At the r2SCAN ΔSCF on r2SCAN+rVV10 geometries level, a Zr atom (in C9H17N2O3Zr; bonded to 2 N and 3 C, and to 2 O of the surface) of the adsorbed product of the step O-Zr(C5H5)(NMe2)2* + O3 → O-Zr(NMe2)2(C5H5O3)* (earlier: ZrCp(NMe2)3 binds at O-H and loses NMe2 as HNMe2) on hydroxyl-covered monoclinic ZrO2(-111) with a bridging OH density of 4.5 × 10¹⁴ cm⁻² (0.75 nm⁻² coverage) (remark: not checked against measurements; the product may have lower forms; less sure for a transition metal in a compound) shows a core-level Zr 3d5/2 binding-energy shift (relative to Zr bonded to 3 N and 5 C in gaseous ZrCp(NMe2)3) of -0.14 eV, an initial-state part of the Zr 3d5/2 shift (relative to Zr bonded to 3 N and 5 C in gaseous ZrCp(NMe2)3) of 0.81 eV and a final-state (screening) part of the Zr 3d5/2 shift (relative to Zr bonded to 3 N and 5 C in gaseous ZrCp(NMe2)3) of -0.95 eV.